Q: What does scalar-relativistic ωB97M-V give for an isolated neutral Be–O atom pair (lowest electronic state found, relative to the separate atoms) (remark: not checked against measurements)?
A: The interaction energy at a separation of 1.2 Å is -4.210 eV.

Task: estimate the scalar-relativistic PBE0 result for an isolated pair of neutral Pd and Xe atoms (lowest electronic state found, relative to the separate atoms) (remark: not checked against measurements).
Answer: interaction energy at a separation of 0.35 Å 9176.1 eV, interaction energy at a separation of 0.4 Å 6368.0 eV, interaction energy at a separation of 0.45 Å 4616.0 eV, interaction energy at a separation of 0.5 Å 3429.3 eV, interaction energy at a separation of 0.6 Å 1945.6 eV and interaction energy at a separation of 0.7 Å 1129.2 eV